DFT results

rev-vdW-DF2 predicts that SiSe (Cmc2_1) has a formation energy of -0.3 eV per atom.
r2SCANh gives MnIn2F6 (Imma) a formation energy of -2.7 eV per atom.
DFT (r2SCAN) predicts that ZrHf2Ge2 (P4/mbm) has a formation energy of -0.8 eV per atom.
r2SCAN+rVV10 gives NpPt4Ag (F-43m) a formation energy of -0.7 eV per atom.
DFT (r2SCAN) gives Ag5Sc4Tm (P4/mmm) a formation energy of -0.3 eV per atom.
hybrid DFT (HSE06) gives ScPrO3 (Pnma) a formation energy of -3.6 eV per atom.
r2SCAN+U+rVV10 gives Fe2Cs4O5 (C2/c) a formation energy of -1.7 eV per atom.
DFT (r2SCAN) gives Pd6TiLi (Fm-3m) a formation energy of -0.4 eV per atom.
r2SCAN+U gives AgMnP2O8 (C2/m) a formation energy of -1.9 eV per atom.
DFT (r2SCAN) predicts that La2N2S (C2/m) has a formation energy of -1.8 eV per atom.
HSEsol gives CdMgSe2 (P-4m2) a formation energy of -1.1 eV per atom.
r2SCAN+rVV10 gives Nd4B4O11F2 (C2/c) a formation energy of -3.5 eV per atom.
r2SCAN+rVV10 gives La5SbTe4 (I4/mmm) a formation energy of -1.8 eV per atom.
DFT (r2SCAN) predicts that Au3La4Ge (Pmm2) has a formation energy of -0.9 eV per atom.
DFT (r2SCAN) gives CdBeGe2As4 (I-4) a formation energy of -0.2 eV per atom.
DFT (r2SCAN) gives SrIn2As2 (R-3m) a formation energy of -0.8 eV per atom.